DFT results

r²SCAN molecular dynamics gives one impact of a neutral 15 eV Ar atom on monolayer of WS2 (incident along the normal, on a line that passes 0.49 Å from S at the top and 1.42 Å from W 1.6 Å below the top, slab at 0 K) (remark: not checked against measurements; one trajectory, not a mean) an E_kin(reflected Ar) of 5.87 eV, a ratio of outgoing to incoming kinetic energy for scattered argon of 39.2 %, a polar emission angle of reflected argon, measured from the target normal of 23 ° and an Ar scattering angle on reflection (0 = undeflected) of 157 °.
PBEsol molecular dynamics gives one impact of a neutral 25 eV Ar atom on F/SiO2(101) (α-cristobalite, F coverage 4.9 nm⁻²) (incident along the surface normal, aim point 0.1 Å from the topmost Si, trajectory 0.72 Å from F (1.3 Å above the top) and 0.10 Å from Si (0.1 Å below the top), T = 0 K) (remark: not checked against measurements; one trajectory, not a mean) an E_kin(reflected Ar) of 1.88 eV and a ratio of outgoing to incoming kinetic energy for scattered argon of 7.5 %.
r²SCAN molecular dynamics predicts that one impact of a neutral 25 eV Ar atom on hydroxylated monoclinic HfO2(-111) with 2.3 singly coordinated and 2.3 bridging OH groups per nm² (incident along the normal, aimed at a point 0.1 Å from the highest Hf atom, on a line that passes 1.78 Å from O 0.7 Å below the top and 0.10 Å from Hf 1.7 Å below the top, slab at 0 K) (remark: not checked against measurements; the total energy wasn't well conserved; one trajectory, not a mean) has an E_kin(reflected Ar) of 10.84 eV and a ratio of outgoing to incoming kinetic energy for scattered argon of 43.4 %.
r²SCAN molecular dynamics gives one impact of a neutral 25 eV Ar atom on initially adsorbate-free p(2×2) asymmetric-dimer Si(100) slab with F added at an areal density of 8.5 nm⁻² (perpendicular incidence, target point 0.1 Å from the highest Si, line 0.78 Å from F lying 1.4 Å above the top and 0.10 Å from Si lying at the top, substrate at 0 K) (remark: not checked against measurements; one trajectory, not a mean) an E_kin(reflected Ar) of 0.27 eV, a ratio of outgoing to incoming kinetic energy for scattered argon of 1.1 %, a polar emission angle of reflected argon, measured from the target normal of 13 ° and an Ar scattering angle on reflection (0 = undeflected) of 167 °.